Simulation summary

Sn2TiSe6 [R-3] was studied in rVV10 (remark: doubtful: it relaxed to a cell whose proportions differ from the given one's by over 8%), where its bulk modulus equals 38 GPa.
Na$_2$Li$_2$SrP$_2$ (sodium lithium strontium phosphide) [No. 166] was studied in MACE-MPA-0 (machine-learned potential), where its bulk modulus equals 42 GPa.
intermetallic NiPd$_3$In$_8$ [No. 221] was studied in HSE06 hybrid DFT, where its bulk modulus equals 87 GPa.
Within MACE-MPA-0 (machine-learned potential), intermetallic AgMg$_4$Zn [No. 65] is found to have a bulk modulus of 43 GPa.
RbKAg$_2$Te$_2$ (rubidium potassium silver telluride) [No. 164] was studied in DFT (PBEsol), where its bulk modulus equals 27 GPa.
Within PET-OMat-S (machine-learned potential), Y4PNS2 [P2/m] is found to have a bulk modulus of 97 GPa.
Within DFT (PBEsol), Ti$_3$N (titanium nitride) [No. 167] is found to have a bulk modulus of 167 GPa.
In$_5$Ga$_2$As$_7$ (indium gallium arsenide) [No. 160] was studied in DFT (PBEsol), where its bulk modulus equals 58 GPa.
intermetallic TiPt$_4$ [No. 87] was studied in DFT (PBEsol), where its bulk modulus equals 263 GPa.
Within PET-OMat-S (machine-learned potential), intermetallic Sc$_4$AuAg$_3$ [No. 123] is found to have a bulk modulus of 82 GPa.
Within SevenNet-l3i5 (machine-learned potential), dibarium stannate (Ba$_2$SnO$_4$) [No. 55] is found to have a bulk modulus of 93 GPa.
intermetallic Hf$_2$ZrNi [No. 123] was studied in DFT (PBEsol), where its bulk modulus equals 128 GPa.
intermetallic Ti$_2$PdAl$_3$ [No. 166] was studied in MACE-MPA-0 (machine-learned potential), where its bulk modulus equals 128 GPa.
magnesium antimonate (MgSb$_2$O$_6$) [No. 12] was studied in HSE06 hybrid DFT, where its bulk modulus equals 111 GPa.
intermetallic MgTaAu$_2$ [No. 47] was studied in PET-MAD-S 1.6 (machine-learned potential), where its bulk modulus equals 126 GPa.
Within DFT (PBEsol), intermetallic SrNiAuGa [No. 160] is found to have a bulk modulus of 64 GPa.